First-principles data

Crystal & Space group & Functional & Enthalpy of formation [eV atom⁻¹] \\
\hline
Li4ZnTi8V4N17 & I4/m & DFT-r2SCAN & -1.41 \\